First-principles data

Cu3AsTe4 (Pmn21), -0.75% biaxial strain in the (001) plane | HSE06 | average DOS within approximately ±0.4 eV of the Fermi level: 0.220 states/eV per atom